Computed values

1. Cu₂GeO₃ (0 1 0) (space group Cc, No. 9), 10.6 Å thick: r²SCAN+D3(BJ) conduction band minimum below the vacuum level 5.58 eV
2. CsNaHgTe₂ (1 0 0) (space group I4̄m2, No. 119), 9.5 Å thick: DFT (r2SCAN) conduction band minimum below the vacuum level 3.38 eV
3. Sr3PbTe4 (space group P4/mmm), (110) surface, 16.4 Å film: vdW-DF2 conduction band minimum below the vacuum level 3.48 eV
4. ordered PtS₀.₅Se₁.₅, freestanding sheet: DFT (r2SCAN) (remark: doubtful) conduction band minimum below the vacuum level 4.61 eV
5. BaScAuS3 (space group P21/m), (010) surface, 3.9 Å film: HISS conduction band minimum below the vacuum level 2.15 eV
6. ordered MgS₀.₅Te₀.₅ (1 1 0) (space group I4̄2d, No. 122), 4.3 Å thick: hybrid DFT (HSE06) conduction band minimum below the vacuum level 2.79 eV
7. SiTe (space group C2, No. 5), freestanding sheet, 3-layer stack: DFT-LDA conduction band minimum below the vacuum level 3.82 eV
8. Rb₂LiCrI₆ (101̄0) (space group P3̄m1, No. 164), 6.8 Å thick: HISS conduction band minimum below the vacuum level 3.84 eV
9. Cs₂SrZn₂Se₄ (0 1 0) (space group C2/m, No. 12), 8.5 Å thick: DFT (PBEsol) conduction band minimum below the vacuum level 2.61 eV
10. KHSe₃ (0 0 1) (space group P1̄, No. 2), 18.9 Å thick: hybrid DFT (HSE06) conduction band minimum below the vacuum level 3.64 eV
11. FrLiMgTe₂ (1 0 0) (space group I4̄m2, No. 119), 13.9 Å thick: HISS conduction band minimum below the vacuum level 2.56 eV
12. SnAt₂ (space group P6₃mc, No. 186), freestanding sheet, 2-layer stack: N12-SX conduction band minimum below the vacuum level 3.52 eV